First-principles data

Ni3MnO4 (nickel manganese oxide) in Pmmm, #47 / r2SCAN+U / formation enthalpy -1.41 eV per atom
CuVO3 (copper vanadium oxide) in Fmmm, #69 / r2SCAN+rVV10 / lowest zone-center optical phonon frequency 37 cm^-1 / maximum zone-center phonon frequency with LO-TO splitting 956 cm^-1
BiPoBr in P-3m1, #164 / r2SCAN+rVV10 / D_calc 7.60 g/cc / E_hull (compound itself excluded from the hull) 24 meV/atom / E_coh 2.63 eV per atom
TmTl3 in Pm-3m / PBEsol, fully quasi-harmonic / fully quasi-harmonic average linear thermal expansivity at 300 K using the PBEsol functional 25.5 ppm/°C
RbSn3SbTe5 in Cm, #8 / r2SCAN / net magnetization 0.00 μB/atom
β-Rh2O3 / r2SCAN / mean atomic volume 10.4 A^3/atom
RbIO4 in I4_1/a, #88 / r2SCAN / D_calc 4.02 g/cc / E_hull (compound itself excluded from the hull) 93 meV/atom / E_coh 2.98 eV per atom [experiment: density 3.918 g/cm³ (tetragonal, given as specific gravity)]
T2-MgAl2C2 in P-3m1, #164 / r2SCAN / net magnetization 0.00 μB/atom
BaPt2O4 in P-1 / r2SCAN / formation enthalpy -1.42 eV per atom
Sc4Pd3Pt intermetallic in Im-3m, #229 / PBEsol / net magnetization 0.00 μB/atom
LiCrF4 in Cmmm / HSE06 / mean atomic volume 10.9 A^3/atom
orthorhombic CaCl2 in Pnnm / r2SCAN / D_calc 2.19 g/cc / E_hull (compound itself excluded from the hull) -252 meV/atom / E_coh 4.30 eV per atom [experiment: density 2.15 g/cm³ (given as specific gravity), cohesive energy 291.5 kcal/mol]
Li2MgCl4 in Pc / r2SCAN, for one domain at 0 K / abs(d33) 20.2 pC/N
NiRhH2 (nickel rhodium hydride) in R-3m, #166 / linear response in PBEsol / electron-phonon coupling constant 0.34
ThZnAs2 (thorium zinc arsenide) in P3m1, #156 / HSE06 / computed Eg^dir 1.47 eV / D_calc 7.11 g/cc
NaN3 in I4/mcm / r2SCAN / high-frequency relative permittivity 2.71 / minimum optical vibrational frequency 126 cm^-1 / maximum zone-center phonon frequency with LO-TO splitting 2196 cm^-1 / in-phase vibration frequency of Na and its periodic replicas 154 cm^-1 [experiment: NaN3 (R-3m): electronic permittivity 2.2]
Ti3Te (titanium telluride) in Pm-3m, #221 / PBEsol / net magnetization 0.00 μB/atom
benitoite-type BaTiGe3O9 / HSE06 / computed band gap 5.06 eV
VSbO4 in Cc, #9 / r2SCAN+rVV10 / net magnetization 0.00 μB/atom
NaAgRe2O8 (sodium silver rhenium oxide) in I-4, #82 / r2SCAN+rVV10 / maximum phonon frequency ω_max at the Gamma point (no NAC) 973 cm^-1 / frequency of the most intense Raman mode in the 700–1400 cm⁻¹ range 966 cm^-1 / Raman efficiency of the most intense line between 700 and 1400 cm⁻¹ 1285.4 10⁻⁹ per cm and steradian / total Raman scattering efficiency in the 700–1400 cm⁻¹ range (excluding LO modes) 1594.9 10⁻⁹ per cm and steradian / peak area of the strongest Raman mode in the 700–1400 cm⁻¹ region normalized to the area of the entire spectrum 42 %
Ba(ClO2)2 in C2, #5 / DD-r2SCANH with spin-orbit coupling / offset of the lowest direct gap above the band gap computed with DD-r²SCANH 0.00 eV
BIO2F2 in Cc, #9 / r2SCAN+D4 / computed band gap 2.63 eV
NaAg2BiCl6 in C2/m / r2SCAN+rVV10 / mean atomic volume 25.1 A^3/atom
NaLiI3 (sodium lithium iodide) in C2/m, #12 / r2SCAN+rVV10 / formation enthalpy -1.11 eV per atom
Cs2MgSe2 (cesium magnesium selenide) in Ibam, #72 / r2SCAN / formation enthalpy -1.49 eV per atom
Cs2NaTlF6 (cesium sodium thallium fluoride) in Fm-3m, #225 / HSE06 / computed Eg^dir 5.66 eV
RbKTeSe2 in P2_1/c, #14 / r2SCAN / net magnetization 0.00 μB/atom
YHgBi intermetallic in P4/nmm, #129 / r2SCAN+rVV10 / D_calc 9.80 g/cc / E_hull (compound itself excluded from the hull) 127 meV/atom / E_coh 3.18 eV per atom / N(EF) 0.36 per eV per atom
ordered K0.5Na0.5AuTe in Ibam, #72 / r2SCAN / static dielectric constant ε0 8.8
ZnSb2 (zinc antimonide) in I4_122, #98 / r2SCAN+rVV10 / net magnetization 0.00 μB/atom
Sc3N2S in P6_3/mmc, #194 / r2SCAN / phonon-limited resistivity at 300 K along the most conductive direction (r2SCAN) 11.98 micro-ohm cm / r2SCAN electrical resistivity anisotropy ratio (max/min) 32.73 / phonon-limited resistivity at 77 K from the Ziman formula (r2SCAN) 0.67 micro-ohm cm / phonon-limited (1/ρ)(dρ/dT) at T = 300 K from r2SCAN 0.481 % per K / Drude mean free time of electrons at 300 K from the r2SCAN functional 22.7 fs / unscreened plasma frequency ωp from the r²SCAN functional 3.49 eV
BaTi4S8 (barium titanium sulfide) in R-3m, #166 / PBEsol / mean atomic volume 22.9 A^3/atom